Simulation summary

r2SCAN molecular dynamics run on pristine platinum (111) surface, one impact of a neutral 4 eV Xe atom, 45° off-normal incidence, aimed along a line 1.63 Å from one top-layer Pt atom and 1.95 Å from another, substrate temperature 0 K (remark: not checked against measurements; one trajectory, not a mean) finished: kinetic energy of the reflected Xe = 2.38 eV, share of its energy that the reflected Xe keeps = 59.4 %, exit angle of the reflected Xe (from the normal) = 59 degrees, scattering angle of the reflected Xe (from its incident direction) = 76 degrees